* cubic AgAl(001) (No. 227), 6.0 Å film: hybrid DFT (HSE06) (remark: doubtful: it includes the strain energy of another functional's geometry) surface energy 0.99 J/m²
* monoclinic SrPdPO$_{5}$ (No. 15), Ag atom occupying a Pd lattice site (Ag$_\text{Pd}$), 1 in 4: hybrid DFT (HSE06) (remark: doubtful: a missing or small moment may come from starting with too little spin, or none) density of states within about 0.4 eV of the Fermi level 0.091 states/eV per atom